Calculated properties

Formula & Symmetry & Case & Functional & Remark & Result \\
\hline
TiSi & Pnma, No. 62 & potassium diffusion by exchange with a vacancy, Si-site substitution plus Si vacancy, b < c < a cell convention & DFT (r2SCAN) & this method missed its lab check; an upper bound & diffusion activation energy at constant vacancy concentration 0.75 eV \\
monoclinic HfO2 & - & complex formed by silicon substituting for hafnium and silicon substituting for hafnium (Si_Hf–Si_Hf), μ_tot(q = -1) = 1 μB, μ_tot(q = -2) = 0 μB & DFT (r2SCAN) & one charge is never the lowest (negative U) & offset ΔQ of the potential energy curve minima for charge states -1 and -2 2.21 amu^½ Å; max. atomic displacement, -1/-2 0.20 Å \\